| Crystal | Space group | System | Method | Remark | K$_{0}$ [GPa] | experimental value |
|---|---|---|---|---|---|---|
| LiTiRhPb | F-43m | - | DFT (r2SCAN) | - | 127 | - |
| Hf$_{3}$Ir$_{2}$PdZnIn$_{2}$ | Amm2 | - | MACE-MPA-0 (machine-learned potential) | - | 126 | - |
| Rh$_{2}$CoGe | I4/mmm | - | DFT (PBEsol) | - | 236 | - |
| NiTiO3 | R3 | - | rigid-ion Morse (force field) | - | 172 | - |
| Al$_{2}$BP$_{2}$As | I$\bar{4}$m2 | - | PET-OMat-S (machine-learned potential) | - | 93 | - |
| RbKNaSb | P63mc | - | PET-MAD-S 1.6+D3(BJ) (machine-learned potential) | - | 14 | - |
| YSc4GaN6 | P3m1 | on the lattice of YSc4InN6 | DFT (r2SCAN) | - | 168 | - |
| MgRuPtIn | P4/mmm | - | SevenNet-0 (machine-learned potential) | doubtful: it relaxed to a cell whose proportions differ from the given one's by over 8% | 135 | - |
| gallium(III) phosphide (GaP) | Pa$\bar{3}$ | - | DFT (r2SCAN) | - | 82 | GaP (zincblende, F-43m): bulk modulus 88.7 GPa |
| CoCu7 | P-6m2 | - | SevenNet-0 (machine-learned potential) | - | 117 | - |
| RhAg$_{7}$ | Fm$\bar{3}$m | - | DFT (r2SCAN) | - | 118 | - |
| ordered Hf$_{0.5}$Zr$_{0.5}$B | P4/mmm | - | DFT (PBEsol) | - | 176 | - |